compound; space group; case; method; remark; result
surface reaction AlCl(ads) + H(ads) → Al(ads) + HCl(ads) on Al/Ru-terminated RuAl(110); -; -; optB88-vdW//rev-vdW-DF2; "the same calculation in rev-vdW-DF2 missed its lab check; the path's real top is probably higher; only an estimate, as no saddle converged"; energy barrier measured from the isolated adsorbed reactants 2.35 eV
non-crystalline SiO2 with Si-CH3 groups at 4.1 per nm²; -; one impact of a neutral 25 eV Ar atom, incident along the normal, aimed at a point 0.1 Å from the highest Si atom, on a line that passes 1.28 Å from H 1.7 Å above the top and 1.40 Å from C 0.8 Å above the top, slab at 0 K, depths below the host's highest atom, negative above it; r2SCAN molecular dynamics; "the total energy wasn't well conserved; one trajectory, not a mean; a learned potential made the glass"; E_kin,slab(t = 535.2 fs) 5.46 eV
HZO (HfZrO4); Cmmm; Au interstitial, in the growth that favours it most, with chemical potentials relative to the elements of 0 eV for Au; r2SCAN with HSE06 band edges; "a lower state may be missing; an unsure finite-size correction; not checked against measurements"; "ΔEf(q = +5) with the Fermi energy at the VBM -3.09 eV; ΔEf(q = +4) with the Fermi energy at the VBM -2.30 eV"
fluorinated monoclinic HfO2(-111), with 18.3 F per nm²; -; one impact of a neutral 25 eV He atom, incident along the normal, aimed at a point 0.1 Å from the highest Hf atom, on a line that passes 0.54 Å from F 1.8 Å above the top and 0.10 Å from Hf at the top, slab at 0 K, at the moment of the greatest force on the projectile; r2SCAN+rVV10 on r2SCAN geometries; "not checked against measurements; one trajectory, not a mean"; E_pot − E_pot(slab at rest, projectile at ∞) 14.36 eV